Simulation summary

the aqueous cleavage of the Sn-O bond of Sn(CH3)(OH)2-OSn(OH)2CH3 (a cluster model of a tin-oxo resist) by HO2⁻ (keeping its O-O bond) (extra explicit waters: 3, etchant: 1 M, path: new group binds to the metal first) was studied in ωB97M-V/C-PCM//B3LYP-D4 (remark: this method missed its lab check; a lower path may exist; the metal has fewer neighbors than in many solids, so may react far more easily than its film; the metal may hold too few waters; ωB97M-V's barriers on metals are below measured ones; forms with a further bridge, which can be much lower, were left out), where its free energy of activation ΔG$_{act}$ (25 °C, max. rise from reactants or any prior minimum) equals 36.0 kJ/mol and its log₁₀(k$_{TST}$/s⁻¹) per bond (25 °C, [etchant] = 1 M) equals 6.5. Within PBEsol on HSE06 geometries, Ni on the Ti site in anatase TiO$_2$ (charge -2, spin 1, about D2d symmetry, nucleus: Ti with 6 O at 1.83 to 2.00 Å, 3.74 Å from the atom with the most spin, mean of 4 alike) (remark: not checked against measurements) is found to have a nuclear quadrupole coupling constant C$_Q$ of ⁴⁷Ti of -21.9 MHz. Within optB88-vdW//rev-vdW-DF2, the reaction Ti(N(CH3)2)4* → Ti(CH3NCH2)(N(CH3)2)3* + H* on Si-terminated C54-TiSi2(111) precovered with 8.8 Si per nm² (slab area 1.82 × 10⁻¹⁴ cm² per cell) (remark: the same calculation in rev-vdW-DF2 missed its lab check on clean surfaces' barriers; the search may have missed a lower arrangement of the layer; the clean surface was searched harder than the layer; it binds differently on the clean surface) is found to have an E$_{TS}$(covered) − E$_{TS}$(clean), both relative to the gas phase of 0.03 eV. the NiSi(010) surface step CH$_3$CHCH$_2$N(CH$_3$)CH$_3$(ad) → CH$_3$N(CH$_3$)CH$_2$CHCH$_2$(ad) + H(ad) (Ni/Si-terminated, cell edges b < a < c) was studied in optB88-vdW//rev-vdW-DF2 (remark: not checked against measurements), where its ΔE$_{rxn}$ (species adsorbed separately) equals -0.33 eV. Within PBEsol on r2SCAN+rVV10 geometries, a (001) superlattice of rock-salt MgO and BeO (2 and 1 cation planes in turn, stress-free, space group Cm, pseudocubic axes a ≤ b) (remark: not checked against measurements; the rock-salt cell is probably only metastable; functionals give different forms of the rock-salt cell) is found to have an average a-axis dynamical effective charge of magnesium of 1.97 e, an average Born effective charge of Mg along the b axis of 1.97 e, an avg. Mg Born effective charge (BEC, cc component) of 1.96 e, an average a-axis dynamical effective charge of beryllium of 1.86 e, an average Born effective charge of Be along the b axis of 1.86 e and an avg. Be Born effective charge (BEC, cc component) of 1.79 e. Si on Al's site next to interstitial N in wurtzite AlN in P63mc (charge +1, spin 1/2, about Cs symmetry, nucleus: N with 1 N at 1.35 Å, 1 Si at 1.70 Å and 3 Al at 2.17 to 2.24 Å, part of the defect and with the most spin) was studied in PBEsol on HSE06 geometries, where its ¹⁴N isotropic hyperfine coupling constant equals 8.65 MHz, its dipolar hyperfine coupling T of ¹⁴N (A∥ = A$_{iso}$ + 2T) equals 22.3 MHz, its quadrupolar coupling constant C$_Q$ for nitrogen-14 equals -4.10 MHz and its integrated spin magnetization in the atom's Voronoi volume equals 0.434 electrons. An O atom (bonded to 4 In; 2.68 Å from the defect) at interstitial H (charge -1; as H on metal; nearest metals In at 1.8 Å, In at 1.9 Å, In at 3.0 Å, In at 3.1 Å and In at 3.1 Å) in amorphous InGaO_x (In/Ga = 3/1) was studied in r²SCAN (remark: such values missed their lab check; a learned potential made the glass; usually not the lowest form at this charge), where its nuclear quadrupole coupling constant C_Q of ¹⁷O equals 2.79 MHz and its η$_Q$ equals 0.58. Within r²SCAN, a Cl interstitial in GaSb (most stable configuration on the diffusion path) (remark: a rival form or path lies close; not checked against measurements) is found to have a diagonal component of the isotropic elastic dipole tensor, P$_{11}$ = P$_{22}$ = P$_{33}$ (charge state -1, E$_F$ at VBM, positive for lattice expansion) of 8.0 eV. Within HISS + one-dimensional multiphonon theory with HSE06 coupling, Mg on Al's site next to a vacancy of O in alpha-Al2O3 in R-3c (net spin 1 μB at charge 0 and 0 μB at charge -1) (remark: such values missed their lab check badly, and real capture can be far faster) is found to have a σ$_n$(T = 300 K) for direct multiphonon capture of an electron at a defect of charge 0 of 9.2e-21 cm². Within LAK on r2SCAN geometries, a Zn atom (bonded to 4 O; 3.80 Å from the defect) at an O vacancy holding one H (charge -1; as H on metal; the missing O was bonded to 1 In, 1 Ga and 1 Zn; nearest metals Ga at 1.6 Å, Zn at 1.7 Å, In at 2.5 Å, Zn at 3.2 Å and Ga at 3.2 Å) in a-InGaZnO (In:Ga:Zn = 1:2:1) (remark: such values missed their lab check; a learned potential made the glass; metals trap two of the electrons, and in HSE06 such forms are almost never as stable as charge +1; the sign means little, as η is near 1) is found to have a ⁶⁷Zn C_Q of 31.2 MHz. S on O's site next to Zr on Hf's site in monoclinic HfO2 in P21/c (charge -1, spin 1/2, on the O site with 3 Hf at a mean 2.08 Å, about C1 symmetry, nucleus: Hf with 7 O at 2.05 to 2.25 Å, 3.3 Å from the atom with the most spin) was studied in DD-PBE0 on HSE06 geometries (remark: hardly checked against measurements for such a metal; the isotropic part lacks core polarization), where its isotropic component of the ¹⁷⁷Hf hyperfine tensor equals 6.04 MHz and its ¹⁷⁷Hf anisotropic hyperfine parameter b (A∥ = a + 2b) equals -0.35 MHz. Within RPBE on rescaled rev-vdW-DF2 geometries, interstitial oxygen just below the ruthenium (10$\bar{1}$0) surface (weakest-bound O at 10.1 atoms/nm² (7/cell), most stable subsurface site at depth ≤ 2.15 Å, others still adsorbed) (remark: the same calculation in rev-vdW-DF2 missed its lab check on pure metals) is found to have a ΔE relative to on-surface O of 2.49 eV. Within r2SCAN on r2SCAN+rVV10 geometries, a surface Ti atom (bonded to 3 N, and to O of the adsorbate; level with the adsorbate-free surface's top heavy atom; one of 6 alike) beside reacted RuO4 (split into Ru (on Ti) and 4 × O (on Ti)) on bare TiN(111), ending in Ti (adsorbed at a surface density of 1.08 × 10¹⁴ per cm²) (remark: other products may be lower) is found to have a Bader atomic charge q(Ti) in the electronic ground state of 1.36 e, a Bader charge of Ti with the core hole (hole charge included) of 0.98 e and a difference between the highest and lowest initial-state Ti 2p3/2 shifts of like atoms of 0.19 eV. Within rev-vdW-DF2, the bond scission step c-[C(CO)CHCHCHCH]* → c-[CCHCHCHCH]* + CO* on Ir(100) (remark: this method missed its lab check) is found to have a forward barrier E$_a$,fwd, referenced to the adsorbed reactant of 0.68 eV and an apparent activation barrier, referenced to the gas-phase reactant of -3.40 eV. Within r2SCAN on HSE06 geometries, a vacancy–N defect pair (V$_{\mathrm{Mg}}$–N$_{\mathrm{O}}$) in MgO (charge +1, spin 1, about Cs symmetry, nucleus: O with 1 N at 1.30 Å and 4 Mg at 2.16 to 2.45 Å, 1.3 Å from the atom with the most spin) (remark: in a test radical the isotropic part was over 25% off the all-electron value) is found to have a ¹⁷O isotropic hyperfine coupling constant of -26.6 MHz and a ¹⁷O dipolar hyperfine coupling T (A∥ = a$_{iso}$ + 2T) of 15.9 MHz. Within RPBE//rev-vdW-DF2, the reaction SiH3Cl* → SiH3* + Cl* on Si-terminated NiSi2(111) precovered with 5.2 CH2CHCH2 per nm² (1.15 nm² cell) (remark: the surface itself rearranges; the layer has a lower arrangement that the search missed; the layer rearranges into a higher form than its reference, and a lower one may exist; the search may have missed a lower arrangement of the layer; only an estimate, as no saddle converged) is found to have a reverse activation barrier from the separately adsorbed products of 2.45 eV.